Task: estimate the r2SCAN+rVV10 result for Pt3Sn(111) on Ti-ended PbTiO3(100) (tetragonal perovskite structure) (remark: this method failed a lab check: a work of adhesion's change between two substrates).
Answer: work of separation W<sub>sep</sub> 1.06 J/m2, effective work of adhesion min(W<sub>sep</sub>, 2γ_metal) 1.06 J/m2 and θ<sub>c</sub> 112 °

Q: What does r2SCAN+rVV10 give for Cs<sub>2</sub>PbCl<sub>6</sub>(111) [Fm-3m] on a Bi<sub>2</sub>Se<sub>3</sub>(0001) [R-3m] substrate?
A: The work of separation W<sub>sep</sub> is 0.21 J/m2, the minimum interfacial distance is 3.55 angstrom and the interface dipole is -0.19 eV.

Task: estimate the r2SCAN+rVV10 result for Imma BaAg2(011) on Fm-3m LaSb(100).
Answer: work of separation W<sub>sep</sub> 0.88 J/m2, minimum interfacial distance 2.81 angstrom and contact potential difference Φ(film) − Φ(substrate) -1.63 eV

Q: What does r2SCAN+rVV10 give for Mg<sub>2</sub>Si(111) [Fm-3m] on a BaAgP(0001) [P6<sub>3</sub>/mmc] substrate?
A: The work of separation W<sub>sep</sub> is 1.11 J/m2, the minimum interfacial distance is 2.55 angstrom and the interface dipole is 1.54 eV.

Q: What does r2SCAN+rVV10 give for Pb<sub>3</sub>O<sub>4</sub>(100) [Pbam] on an AlInAs<sub>2</sub>(100) [P-4m2] [zincblende (110)] substrate?
A: The work of separation W<sub>sep</sub> is 1.58 J/m2, the minimum interfacial distance is 1.71 angstrom and the interface dipole is 0.41 eV.

Q: What does r2SCAN+rVV10 give for Ga<sub>7</sub>Te<sub>10</sub>(01-12) [R32] on a SrZrO<sub>3</sub>(001) [Pnma] substrate?
A: The work of separation W<sub>sep</sub> is 0.72 J/m2, the minimum interfacial distance is 1.86 angstrom and the interface dipole is 1.26 eV.

Task: estimate the r2SCAN+rVV10 result for ZnSnP<sub>2</sub>(110) [I-42d] on an InGaP<sub>2</sub>(112) [P-4m2] [zincblende (110)] substrate, lattice match 3.
Answer: ideal work of separation 1.85 J/m2, minimum distance across the interface 2.35 angstrom and interface dipole 0.08 eV

Task: estimate the r2SCAN+rVV10 result for P4/nmm NdOCl(001) on P-3m1 CaMg2Bi2(0001).
Answer: work of separation W<sub>sep</sub> 0.40 J/m2, minimum interfacial distance 2.57 angstrom and interface dipole -0.53 eV

Q: What does r2SCAN+rVV10 give for AlTi<sub>4</sub>N<sub>3</sub>(0001) [P6<sub>3</sub>/mmc] on a PtS(110) [P4<sub>2</sub>/mmc] substrate (remark: this method failed a lab check: work of separation)?
A: The work of separation W<sub>sep</sub> is 3.70 J/m2.

Q: What does r2SCAN+rVV10 give for CaMg<sub>2</sub>As<sub>2</sub>(10-11) [P-3m1] on a BeTe(110) [F-43m] substrate?
A: The work of separation W<sub>sep</sub> is 0.28 J/m2, the minimum interfacial distance is 2.32 angstrom and the interface dipole is -0.41 eV.

Task: estimate the r2SCAN+rVV10 result for Fm-3m CaF2(111) on Fm-3m HgF2(111).
Answer: work of separation W<sub>sep</sub> 1.17 J/m2, minimum interfacial distance 2.32 angstrom and interface dipole -0.20 eV

Task: estimate the r2SCAN+rVV10 result for the Nb<sub>2</sub>O<sub>5</sub>(111)/Pt(001) interface (remark: this method failed a lab check: a work of adhesion's change between two substrates).
Answer: work of separation W<sub>sep</sub> 1.07 J/m2, effective work of adhesion min(W<sub>sep</sub>, 2γ_metal) 1.07 J/m2 and θ<sub>c</sub> 125 °